| crystal | space group | system | method | V/N [A^3/atom] |
|---|---|---|---|---|
| GeSi3O8 | C2/m | (001) biaxial strain, ε = +1.6% | PBEsol | 8.5 |
| TiVCN | R3m | -1% strain applied along the [1-100] axis | GFN1-xTB (tight binding) | 8.7 |
| Sc2O2Te | I4/mmm | +2% uniaxial strain along [001] | PBE | 16.7 |
| Ti3ZrSi8 | Amm2 | -0.8% strain applied along the [010] axis | r2SCAN | 14.8 |